First-principles data

With r2SCAN+D3(BJ)-ATM, we obtain for Se-site P (site 1 of 3) in ordered NbWS2.5Se1.5 [Pm] (1 of 6 replaced) a density of states within about 0.4 eV of the Fermi level of 0.471 states/eV per atom.
Calculations on a (11-20) slab of AlCoLa2O6 [R-3] (film thickness 8.0 Å) with DFT-HSE06 yield a computed smallest direct gap of 3.147 eV.
Calculations on Co5MoSi4 [P4/mmm] with DFT-r2SCAN yield a net magnetic moment of 0.42 μB/atom.
Calculations on a (101) slab of CuLi2Sn2 [I41/amd] (film thickness 8.6 Å) with SG4 (remark: doubtful: it includes the strain energy of another functional's geometry) yield a surface energy of 0.83 J/m2.
Calculations on a (10-11) slab of NiSn [P6/mmm] (film thickness 8.3 Å) with DFT-r2SCAN yield a work function of 4.71 eV.
With DFT-HSE06, we obtain for O substituting for F in RbCl2F [Cm] (1 in 9) a computed gap between filled and empty levels of 2.046 eV, a net spin moment of the cell of 1 μB and a largest spin moment on one atom of 0.386 μB.
With DFT-PBEsol, we obtain for AgSn2As3 [Cc] a shear modulus (Hill average) of 19.98 GPa, a Young's modulus (Hill average) of 53.65 GPa, a Poisson's ratio (Hill average) of 0.343, a longitudinal speed of sound in a polycrystal of 3.801 km/s, a transverse speed of sound in a polycrystal of 1.860 km/s and an elastic Debye temperature of 206.5 K.
With r2SCAN+D3(BJ), we obtain for AgCs2CuO2 [Fmmm] a mean electron effective mass of 0.41 m_e.
With DFT-PBEsol, we obtain for a (010) slab of AgNi3Sn3 [Cm] (film thickness 4.1 Å) a surface energy of 1.15 J/m2.
With DFT-PBEsol, we obtain for the (100) surface of CsTiSeS2 [P-1] (10.8 Å film) an electron affinity of 4.08 eV.
Calculations on Li-site Cd in lithium triniobate (LiNb3O8) [P21/m] (1 of 4 replaced) with MS-PBEl (remark: doubtful: it includes the strain energy of another functional's geometry) yield a substitution energy of 3.67 eV.
With DFT-PBEsol, we obtain for Rb2SSe2 [Cmc21] a volume of 31.9 Å³/atom.